First-principles data

SiGe in Ama2, (010) surface, 16.6 Å film, hydrogen-capped / GGA-PBEsol / ionization energy: 4.6 eV
rhombohedral BiSbTe3 in R3m, no. 160, freestanding sheet, 3-layer-thick film / PBE+D3(BJ) (remark: doubtful) / ionization energy: 4.7 eV
α-PbO2-type SnO2(001) surface, slab thickness = 7.9 Å / r2SCAN meta-GGA / ionization energy: 7.6 eV; vs experiment: SnO2 (P42/mnm): ionisation energy 8.6 eV
tetragonal ThOS(100) surface in P4/nmm, no. 129, slab thickness = 5.9 Å / HSE06 hybrid DFT / ionization energy: 5.9 eV